First-principles data

Task: estimate the r2SCAN+rVV10 result for barium iron molybdenum selenide (Ba2FeMoSe6) (space group No. 87) (under 4.5 GPa).
Answer: computed band-gap energy 0.0 eV

Task: estimate the HSE06@PBE result for magnesium tin zinc oxide (MgSnZn2O4) (space group No. 6).
Answer: computed band-gap energy 1.9 eV

Q: What does PBE give for ScAuZn intermetallic (space group No. 63)?
A: The density of states within about 0.2 eV of the Fermi energy is 0.415 states/eV per atom.

Task: estimate the LDA result for vanadium tin telluride (VSnTe4) (space group No. 10) (strained +2.25% in shear between [100] and [010]).
Answer: computed band-gap energy 0.0 eV

Task: estimate the PBE+D3(BJ) result for TiSiS2 (space group No. 25).
Answer: cell parameter a 3.262 Å, b-axis length 3.325 Å, lattice parameter c 6.068 Å, theoretical density 3.535 g/cc, avg. NN distance rNN 2.445 Å and minimum first-shell coordination distance d_min of Ti 2.502 Å

Q: What does WC give for CoCu intermetallic (space group No. 187)?
A: The density of states within about 0.2 eV of the Fermi energy is 1.024 states/eV per atom, the Fermi-surface average of vF is 3.096 10⁵ m/s, the spin polarisation of the electronic states near the Fermi level is -65.26 % and the maximum spin magnetic moment on a single atom is 1.573 μ_B.

Q: What does SCAN give for samarium titanium aluminum oxide (Sm2TiAlO6) (space group No. 123) (under 4.5 GPa)?
A: The density of states within about 0.2 eV of the Fermi energy is 0.855 states/eV per atom, the spin polarisation of the electronic states near the Fermi level is 97.98 % and the maximum spin magnetic moment on a single atom is 5.295 μ_B.

Task: estimate the r2SCAN+D3(BJ) result for cubic AlP (under 6 GPa) (remark: without LO-TO splitting).
Answer: highest optical phonon frequency at Γ 478 cm^-1
Experiment gives AlP (F-43m) at ambient pressure a zone-centre TO phonon of 54.6 meV (300 K).

Task: estimate the vdW-DF-cx result for tin cadmium sulfide (SnCdS2) (space group No. 99).
Answer: Fermi-surface average of vF 3.770 10⁵ m/s

Task: estimate the PBE0@PBE result for Hf2SnSiO8 (space group No. 119) (+1% equibiaxial strain in (001)).
Answer: computed Eg^dir 6.094 eV

Q: What does r2SCAN give for Ga6AlP2As5 (space group No. 160) (+2% axial strain in the [0001] direction)?
A: The direction-averaged hole mass mh (harmonic mean) is 0.178 m_e, the strain energy is 3.912 meV/atom and the uniaxial stress (tension positive) is 2.911 GPa.

Task: estimate the r2SCAN result for Cs2ZrF4Cl2 (space group No. 123).
Answer: ΔEf -2.8 eV atom⁻¹

Q: What does LDA give for WMoS2Se2 (space group No. 6) (+2% equibiaxial strain in (001)) (remark: doubtful: it includes the strain energy of another functional's geometry)?
A: The strain energy is 22.67 meV/atom.

Task: estimate the TPSS result for scandium lead niobium oxide (ScPb2NbO6) (space group No. 25) (-0.8% axial strain in the [010] direction) (remark: doubtful).
Answer: direction-averaged hole mass mh (harmonic mean) 0.548 m_e

Task: estimate the r2SCAN result for a 2D slab of Sn3Se4S2 (in-plane uniaxial ε = +2%, ⊥ shortest lattice translation).
Answer: E_vac − E_VBM 6.6 eV

Q: What does r2SCAN give for HgAsNI2 (space group No. 38)?
A: The computed band-gap energy is 1.4 eV.